When HfTaPt4 [Cmmm] is calculated with RPA@r²SCAN (remark: doubtful: the cell and its end members may not have kept one structure), the energy of mixing from HfPt2 and TaPt2 in the I4/mmm structure is -10.01 meV/atom.